At the r2SCAN level, an O atom (bonded to 2 In, 1 Ga and 1 Zn; 2.85 Å from the defect) at an O vacancy (charge +2; the missing O was bonded to 2 In and 1 Ga; nearest metals Ga at 1.9 Å, In at 2.4 Å, In at 2.6 Å, Ga at 3.5 Å and Ga at 3.5 Å) in amorphous InGaZnO4 cooled from the melt at 270 K/ps (remark: not checked against measurements; a learned potential made the glass; without the cell's charged background, about 0.2 eV higher per unit of positive charge; with the core hole its sign may differ) shows an initial-state O 1s binding energy relative to the average for oxygen in the defect-free film of 0.64 eV and an initial-state O 1s core-level shift (CLS) from the same atom's binding energy in the pristine structure of 0.21 eV.